Computed values

formula, symmetry, system, method, remark, result
Ga-Zn-O in the amorphous phase (Ga:Zn at. ratio 5:1), -, "Ga atom (with a share of the trapped electrons; neighbours O at 1.89, 1.89 and 1.91 Å; nearest metal Ga at 2.41 Å; 1.41 Å from the defect) at an O vacancy (charge 0; the missing O was bonded to 3 Ga and 1 Zn; nearest metals Ga at 1.4 Å, Ga at 1.8 Å, Zn at 2.6 Å, Ga at 2.8 Å and Ga at 3.5 Å)", LAK ΔSCF on r²SCAN geometries, not checked against measurements; a learned potential made the glass; includes a lasting rearrangement of the glass, core-level Ga 2p binding-energy shift (relative to its element's mean in the defect-free film) -0.63 eV
"sphalerite-type GaN with Li and Ti occupying 12.5% and 25% of the cation sublattice, respectively", -, "0 GPa, Ga₃₀Ti₁₂Li₆N₄₈ quasirandom supercell, single configuration", HSE06 on r²SCAN+rVV10 geometries, not checked against measurements, energy relative to the wurtzite phase 95.1 meV per formula unit
"hydroxylated rutile SnO2(110), with 4.7 terminal OH and 4.7 bridging OH per nm²", -, "ordered monolayer of the aminosilane C14H16F17NSi (O-H* + R-SiMe2(NMe2) → O-SiMe2R* + HNMe2, R = 1H,1H,2H,2H-perfluorodecyl), 2.33 × 10¹⁴ molecules/cm², 1 per cell", rev-vdW-DF2, this kind of calculation missed its lab check; sensitive to the slab's thickness; such tilts were far too large, tilt of the tails from the surface normal 48 degrees
alpha-Al2O3, R-3c, "C on O's site next to La on Al's site, in its lowest form at each charge", r2SCAN, the supercell may bias an open shell's anisotropy; not checked against measurements, "lowest principal value of the elastic dipole (positive if it expands the crystal) (charge -1, Fermi level at the valence band top) 22.6 eV; middle principal value of the elastic dipole (positive if it expands the crystal) (charge -1, Fermi level at the valence band top) 46.9 eV; highest principal value of the elastic dipole (positive if it expands the crystal) (charge -1, Fermi level at the valence band top) 51.5 eV"
gaseous Te(NMe2), -, name: (dimethylamido)tellurium, G0W0@ωB97X-D3(BJ)//ωB97X-D3(BJ), not checked against measurements, "binding energy of occupied level 13 (counted from the highest, with levels of like energy grouped) 18.2 eV; binding energy of occupied level 14 (counted from the highest, with levels of like energy grouped) 18.7 eV; binding energy of occupied level 15 (counted from the highest, with levels of like energy grouped) 21.1 eV; binding energy of occupied level 16 (counted from the highest, with levels of like energy grouped) 23.4 eV; binding energy of occupied level 17 (counted from the highest, with levels of like energy grouped) 28.2 eV"
dissociation step *N₂ → 2 *N on the (110) facet of RuAl terminated by both Al and Ru, -, -, rev-vdW-DF2, this method missed its lab check, activation barrier from the adsorbed reactant 1.87 eV; energy of the transition state relative to the gas-phase reactant 0.94 eV
C₂H₆(ads) → 2 CH₃(ads) on Rh(100), -, -, optB88-vdW//rev-vdW-DF2, the same calculation in rev-vdW-DF2 missed its lab check, activation barrier from the adsorbed reactant 1.76 eV; energy of the transition state relative to the gas-phase reactant 1.40 eV
amorphous In-Ga-Zn oxide (In:Ga:Zn = 1:1:2), -, "Zn atom (neighbours O at 1.86, 1.98 and 2.02 Å; H at 1.63 Å; nearest metal Ga at 2.90 Å; 1.63 Å from the defect) at interstitial H (charge -1; as H on metal; nearest metals Zn at 1.6 Å, In at 1.9 Å, Ga at 2.5 Å, Ga at 3.0 Å and Ga at 3.4 Å)", r2SCAN, "not checked against measurements; a learned potential made the glass; usually not the lowest form at this charge; includes a lasting rearrangement of the glass; without the cell's charged background, about 0.2 eV higher per unit of positive charge; with the core hole its sign may differ", initial-state Zn 1s binding-energy shift (relative to its element's mean in the defect-free film) 0.18 eV; initial-state Zn 1s binding-energy shift (relative to the same atom without the defect) 0.33 eV
OH-terminated amorphous SiO₂ (4.1 OH nm⁻²), -, "Nb atom (in Cl3Nb; bonded to 3 Cl, and to 2 O of the surface) of the adsorbed product of the step O-H* + O-NbCl4* → (O)2NbCl3* + HCl (earlier: NbCl5 binds at O-H and loses Cl as HCl), 0.69 nm⁻² coverage", r²SCAN ΔSCF on r²SCAN+rVV10 geometries, "not checked against measurements; one small patch, and a learned potential made the glass; the surface is metastable, as it has a lower form; the product may have lower forms; less sure, as electrons probably drifted into a level that the hole pulls down; less sure for a transition metal in a compound", core-level Nb 3d5/2 binding-energy shift (relative to Nb bonded to 5 Cl in gaseous NbCl5) -0.58 eV; final-state (screening) part of the Nb 3d5/2 shift (relative to Nb bonded to 5 Cl in gaseous NbCl5) -0.48 eV
reaction cyclo[CH₂CH₂CH₂CH₂CH₂]* → cyclo[CH₂CH₂CH₂CH₂CH]* + H* on Al/Cu-terminated θ-CuAl₂(101), -, -, harmonic transition-state theory on r²SCAN+rVV10//rev-vdW-DF2, the same calculation in rev-vdW-DF2 missed its lab check on barriers, "log10 of the forward rate constant in s⁻¹ (200 °C) -1.4; log10 of the forward rate constant in s⁻¹ (300 °C) 0.9; log10 of the forward rate constant in s⁻¹ (400 °C) 2.5; log10 of the backward rate constant in s⁻¹ (300 °C, per site at unit coverages) 0.4; log10 of the reaction probability per collision from the gas (300 °C) -11.6"
B1 MgO, -, "complex formed by a magnesium-site vacancy and a nitrogen dopant on an oxygen site (V_Mg–N_O), charge +1, spin 1, about Cs symmetry, nucleus: O with 1 N at 1.30 Å and 4 Mg at 2.16 to 2.45 Å, 1.3 Å from the atom with the most spin", HSE06, -, net p spin on the atom (in its PAW sphere) 0.267 electrons
In-Ga-O in the amorphous phase (In:Ga at. ratio 1:2), -, "Ga atom (bonded to 5 O; to 4 O without the defect; 2.43 Å from the defect) at interstitial H (charge +1; as a hydroxyl; nearest metals Ga at 2.3 Å, Ga at 2.4 Å, In at 2.5 Å, Ga at 3.0 Å and In at 3.0 Å)", LAK on r²SCAN geometries, such values missed their lab check; a learned potential made the glass, quadrupole coupling C_Q of ⁷¹Ga -16.4 MHz
4H-SiC, -, "complex formed by a magnesium dopant on a silicon site and a boron dopant on a silicon site (Mg_Si–B_Si), 4H polytype, charge +1, spin 1, on the quasi-cubic site of Si and the quasi-cubic site of Si, about C1 symmetry, nucleus: Si with 4 C at 1.87 to 1.90 Å, 1.87 Å from the atom with the most spin", r²SCAN on HSE06 geometries, -, net spin on the atom (in its Voronoi cell) 0.006 electrons
HfZrO₄, "Pc, No. 7", "complex formed by an oxygen-site vacancy and a silicon dopant on a hafnium site (V_O–Si_Hf), polar orthorhombic phase, Hf and Zr in alternate (001) planes, charge +1, spin 1/2, on the O site with 2 Hf and 2 Zr at a mean 2.19 Å, about C1 symmetry, nucleus: Hf with 6 O at 2.02 to 2.28 Å, with the most spin", r²SCAN on HSE06 geometries, this charge is never the stable one, net spin on the atom (in its Voronoi cell) 0.272 electrons
bixbyite In₂O₃, -, "rhodium dopant on an indium site (Rh_In), charge +1, spin 1/2, on the In site with 6 O at a mean 2.18 Å, about Ci symmetry, nucleus: In with 6 O at 2.11 to 2.29 Å, 3.34 Å from the atom with the most spin, mean of 2 alike", HSE06, "the sign means little, as η is near 1", quadrupole coupling eQVzz/h of ¹¹⁵In -153 MHz; field-gradient asymmetry η 0.94
polar orthorhombic ZrO₂ (space group Pca2_1) with 6.25% of the cations replaced by Ba and 12.5% by Nb, -, "σ = 0, Zr₂₆Nb₄Ba₂O₆₄ SQS (one configuration), lowest path found for P reversal of 32 f.u., no constraint on the path", r²SCAN+rVV10, not checked against measurements, switching barrier 7.6 meV per formula unit